Calculated properties

Q: What does TASK give for Al-on-In substitutional defect near the amorphous Al2O3/amorphous In3GaZn2O8 heterointerface (2.3 Å from interface 1 on the amorphous In3GaZn2O8 side) (remark: one site in one model; one charge is only metastable; the glass itself may hold the carrier; the same calculation in HSE06 missed its lab check)?
A: The thermodynamic transition level ε(+2/+1) relative to the valence band maximum of amorphous In3GaZn2O8 is -0.21 eV, the thermodynamic transition level ε(+2/0) relative to the valence band maximum of amorphous In3GaZn2O8 is -0.17 eV and the thermodynamic transition level ε(+1/0) relative to the valence band maximum of amorphous In3GaZn2O8 is -0.13 eV.

Task: estimate the HISS result for tungsten on the indium site with added hydrogen near the interface of a-HfO2 on a-In3GaZn2O8 (1.3 Å from interface 1 on the amorphous In3GaZn2O8 side) (remark: one site in one model; the glass itself may hold the carrier; includes a wider rearrangement of the stack; its depth differs with its charge; the same calculation in HSE06 missed its lab check).
Answer: thermodynamic transition level ε(+4/+3) relative to the valence band maximum of amorphous In3GaZn2O8 2.72 eV